Calculations on the aqueous cleavage of the Si-O bond of Si(NH2)3-OSiH3 (a cluster model of silicon oxynitride) by HF with HCl (3 further explicit waters, etchant at 1 mol/L, its parts already together, associative path) with ωB97M-V/SMD//B3LYP-D4 (remark: this method missed its lab check; probably overstates the barrier, as another protonated group would leave first) yield a Δ‡G at 25 °C (greatest increase from the reactants or any preceding local minimum, counting those off the path) of 102.1 kJ mol⁻¹ and a base-10 logarithm of the per-bond Eyring rate in s⁻¹ at 25 °C and a pre-associated etchant concentration of 1 mol L⁻¹ of -5.1.

Calculations on the aqueous cleavage of the W-O bond of WO2(OH)-OWO2OH (a cluster model of WO3) by OH⁻ (3 further explicit waters, etchant at 1 mol/L, hydrolysis) with DLPNO-CCSD(T)/CBS//B3LYP-D4 plus ωB97M-V/SMD solvation (remark: this method missed its lab check; the vibrations don't confirm a saddle; the metal has fewer neighbors than in many solids, so may react far more easily than its film; the metal may hold too few waters; ωB97M-V's barriers on metals are below measured ones; forms with a further bridge, which can be much lower, were left out) yield a largest free energy barrier at 25 °C measured from the reactants or any preceding minimum of 46.9 kJ mol⁻¹ and a per-bond log10 TST rate (rate in s⁻¹) for 1 M etchant at T = 25 °C of 4.6.

Calculations on Si–N bond cleavage in Si(CH3)2(NH2)-NHSiH3 (SiCN cluster model) by HF2⁻ and NH4⁺ in aqueous solution (explicit solvation by 3 extra waters, 1 molar etchant in preassociated form, associative channel) with LC-ωPBE-D3(BJ)/SMD//B3LYP-D4 (remark: this method missed its lab check; probably overstates the barrier, as another protonated group would leave first; ωB97M-V's Si-N barriers are far below those from measured etch rates) yield a largest free energy barrier at 25 °C measured from the reactants or any preceding minimum of 36.0 kJ mol⁻¹ and a base-10 logarithm of the per-bond Eyring rate in s⁻¹ at 25 °C and a pre-associated etchant concentration of 1 mol L⁻¹ of 6.5.

With r²SCAN-D4/SMD//B3LYP-D4, we obtain for aqueous Si-O scission with F⁻ as the etching species (Si(OSiH3)F2-OSiH3 cluster for SiO2) (second alternative to the lowest reaction path found, via an associative mechanism, 2 extra explicit waters, c(etchant) = 1 mol/L) (remark: this method missed its lab check; rough, as a constrained structure stands in for a saddle) a largest free energy barrier at 25 °C measured from the reactants or any preceding minimum of 51.4 kJ mol⁻¹.